DFT results

[B3LYP] Au32SeS15 (P-43m): heat of formation = -0.3 eV per atom
[r2SCAN+rVV10] monoclinic Ca2LaZn (C2/m, monoclinic): volume = 33 Å³ per atom
[DFT (r2SCAN)] CaRuO4 (Cmcm): heat of formation = -1.7 eV per atom
[DFT (PBEsol)] tetragonal RhO2 (P4_2/mnm, tetragonal): bulk modulus = 268 GPa
[DFT (r2SCAN)] tetragonal Ta5W5Mo2 (P4/mmm, tetragonal): G-modulus = 95 GPa, elastic modulus = 253 GPa
[DFT (r2SCAN)] hexagonal Sc4CuS2 (P6_3/mmc, hexagonal), neutral missing Cu atom, copper-rich environment: defect formation enthalpy ΔH_f = 0.5 eV
[hybrid DFT (HSE06)] monoclinic Sr2Cu2ZrS5 (C2/m, monoclinic): calculated minimum direct band gap = 1.14 eV
[DFT (r2SCAN)] triclinic Ag2W2O7 (P-1, triclinic), neutral missing O atom: net moment change per monovacancy (ΔM_vac) = 0.00 Bohr magnetons